First-principles data

Calculations on the (100) face of C3H3F3NNaO3S (Pnma) (terminated by HF over 2 F) with r2SCAN+rVV10 yield a perpendicular relaxation of the outermost fluorine atoms away from the slab's central plane of -0.01 Å and a perpendicular relaxation of the outermost hydrogen atoms away from the slab's central plane of 0.02 Å. With hybrid DFT (HSE06), we obtain for the (20-1) face of C16H36Ag2N4O5 (C2) (terminated by H over H and CH5N, from the bulk band edges) an IP of 5.43 eV. Calculations on the (10-12) surface of In2Se3 (P-3m1) (ending in Se over In, from the bulk band edges) with r2SCAN+rVV10 yield an EA of 5.53 eV. When In2Se3 (α) is measured, the electron affinity is 3.6 eV (nanostructure, 57 nm thick nanosheet). With DFT (r2SCAN), we obtain for the (110) face of Ge3 O4 (Pbam) (terminated by Ge over O, from the bulk band edges) an EA of 3.40 eV. With r2SCAN+rVV10 with HSE06 band edges, we obtain for an interstitial Cu atom in O8 P2 W1 (C2/m) (in the growth that favours it most) (remark: further charges may be stable) a formation energy with the Fermi level at midgap of -0.53 eV. Calculations on interstitial H in CaBi2O4 (C2/c) (in the growth that favours it most) with r2SCAN with HSE06 band edges yield a formation energy at the VBM for charge state +1 of -1.82 eV and a formation energy at the VBM for charge state -1 of 4.12 eV. With hybrid DFT (HSE06), we obtain for La incorporated on the Ca sublattice in Al2 B2 Ca1 O7 (R-3c) a (1+/0) level relative to the valence band maximum of 5.83 eV, a (1+/0) level's depth below the conduction band minimum of 0.75 eV, a (0/1-) level relative to the valence band maximum of 6.14 eV and a (0/1-) level's depth below the conduction band minimum of 0.44 eV. Calculations on the (001) surface of C6H6CdN8O4 (C2/c) (ending in O (out of CO2N2) over CON2 (out of CO2N2), H, CNH, NH, CdC2, NH, CNH, H and CO2N2, from the bulk band edges) with r2SCAN+rVV10 yield an IP of 7.77 eV. With r2SCAN+rVV10 with HSE06 band edges, we obtain for a vacant Se site in Ba2 Se2 Te1 (I4/mmm) (remark: further charges may be stable) an emission linewidth at 300 K for electron capture by the +2 charge state of 0.54 eV. With DFT (r2SCAN), we obtain for the (310) face of Ba1 C4 O4 (I4/mcm) (terminated by O (out of CO2) over half a plane of Ba, CO (out of CO2) and C) a specific surface energy of 0.53 J/m². With hybrid DFT (HSE06), we obtain for the (010) face of Fe3(PO4)2·8H2O (C2/m) (terminated by 2 H over 2 O and 2 H, from the bulk band edges) an EA of 0.60 eV. Calculations on the (10-10) face of Ba1 Cu2 S4 Sn1 (P3_121) (terminated by S over Sn, S and Cu, from the bulk band edges) with DFT (r2SCAN) yield an IP of 4.66 eV. Calculations on a dilute Se solute in VNiP (Pnma) with DFT (r2SCAN) (remark: it replaces P) yield an enthalpy of solution at saturation of 1.54 eV and a change in volume on solute incorporation of 6.2 Å³ per solute atom. Calculations on a random solid solution of Zr3Ge0.25As0.75 (P4_2/n) with DFT (r2SCAN) yield a ΔEf of -0.78 eV per atom. With DFT (r2SCAN), we obtain for Y4RuCu3 (P4/mmm) a volume of 20.5 A^3/atom. Calculations on Mg incorporated on the La sublattice in Ga1 La3 Se7 Zn1 (P6_3) with r2SCAN+rVV10 with HSE06 band edges (remark: further charges may be stable) yield an emission linewidth at 300 K for electron capture by the 0 charge state of 0.31 eV.